DFT results

thallium iridate (Imma) | r2SCAN (remark: the magnetic order is undecided) | net magnetization 0.17 Bohr magnetons per atom
TiW2MnFe5Al3 (001) surface (I-4m2), NM calculation | r2SCAN (remark: may be polar) | E_surf 3.41 J/m2
Y2Sc2HfN5 (R-3m) | r2SCAN | D_calc 6.79 g cm⁻³ | formation energy ΔE_cp relative to the most competing phases 51 meV/atom | energy of cohesion 6.71 eV/atom | total density of states (TDOS) at E_F 0.13 per eV per atom
TaWSi (P-62m) | r2SCAN | D_calc 14.25 g cm⁻³ | formation energy ΔE_cp relative to the most competing phases -29 meV/atom | energy of cohesion 7.31 eV/atom | total density of states (TDOS) at E_F 0.28 per eV per atom